{"compound": "RbClF2", "space_group": "#194", "method": "r²SCAN", "avg. Bader vol. (Rb) [Å^3]": 27.3, "avg. Bader vol. (Cl) [Å^3]": 30.4, "avg. Bader vol. (F) [Å^3]": 15.9}
{"compound": "Hf3Rh4Ag", "space_group": "#166", "method": "r²SCAN", "avg. Bader vol. (Hf) [Å^3]": 12.7, "avg. Bader vol. (Rh) [Å^3]": 19.5, "avg. Bader vol. (Ag) [Å^3]": 16.8}